Computed values

| Crystal | Space group | Case | Theory | Average nearest-neighbor outward relaxation at the defect site [Å] | Maximum host-atom displacement [Å] |
|---|---|---|---|---|---|
| altaite (PbTe) | - | neutral tellurium on the lead site (TePb), supercell size: 32 atoms | r2SCAN meta-GGA | 0.012 | 0.015 |
| CdZn₄O₅ | Cm, #8 | neutral missing zinc atom (VZn) (site 2 of 4), supercell size: 30 atoms | DFT (PBEsol) | 0.245 | 0.272 |
| InGa₃Se₃S | P3m1, #156 | neutral missing selenium atom (VSe) (site 1 of 3), supercell size: 32 atoms | PBE+D3(BJ) | -0.265 | 0.274 |
| GeSi2N4 | Pm | neutral Ge vacancy (site 1 of 2), 28-atom cell | DFT (PBEsol) | 0.002 | 0.214 |
| CoF2 | P42/mnm | neutral Co vacancy, 24-atom cell | DFT (PBEsol) | 0.186 | 0.243 |
| MgTe | P6422 | neutral Mg vacancy, 24-atom cell | r2SCAN meta-GGA | 0.031 | 0.090 |
| GaAlPSb | R3m, #160 | neutral missing gallium atom (VGa), -2.25% biaxial strain in the (0001) plane of the ordered structure, 28-atom supercell | DFT (PBEsol) | -0.258 | 0.732 |
| InGaZnO4 | R3m | neutral In-on-Ga antisite, 28-atom cell | DFT (PBEsol) | 0.128 | 0.162 |
| WVSe4 | P-6m2 | neutral Se vacancy (next to 3 W), 24-atom cell | PBE+D3(BJ) | -0.068 | 0.092 |
| Cd₆S₅Te | P3m1, #156 | neutral missing cadmium atom (VCd) (site 3 of 6), supercell size: 36 atoms | DFT (PBEsol) | -0.068 | 0.171 |
| Pb₅S₄Te | C2/m, #12 | neutral sulfur on the lead site (SPb) (site 2 of 3), supercell size: 30 atoms | DFT (PBE) | -0.031 | 0.539 |
| ScIn₃Al₂N₆ | Cm, #8 | neutral indium on the aluminum site (InAl) (site 2 of 2), supercell size: 36 atoms | DFT (PBEsol) | 0.206 | 0.230 |